DFT results

According to r2SCAN shifted to the HSE06 gap, Na₅SbO₅ [C2/c] has an optical absorption edge at 1 μm⁻¹ (direct transitions only) of 3.90 eV, a computed excess of the optical onset over the energy gap of 0.49 eV, an optical absorption edge at 10 μm⁻¹ (direct transitions only) of 4.54 eV, an α at 589 nm (direct transitions only) of 0.00 per μm and a maximum theoretical PV efficiency for a 0.5-micrometer-thick absorber (direct absorption only) of 0.1 %.

At the r2SCAN+rVV10 level, CH₅MnO₄P [Pnma] shows a volume of 9.8 Å^3/atom.

At the r2SCAN+rVV10 shifted to the HSE06 gap level, Tl₂Ba₂S₃ [C2/m] shows a n∞ of 2.64, an electronic contribution to the dielectric constant of 6.95, a n(589 nm) of 3.04, a Δn (long-wavelength limit) of 0.148, a birefringence at 589 nm of 0.358 and an optical absorption edge at 1 μm⁻¹ (direct transitions only) of 2.17 eV.

At the r²SCAN level, Hf₄BiSbAs₂ [P6̄m2] shows an imaginary part of the dielectric constant due to interband transitions at 3 eV of 16 and an imaginary part of the dielectric constant due to interband transitions at 5 eV of 9.8.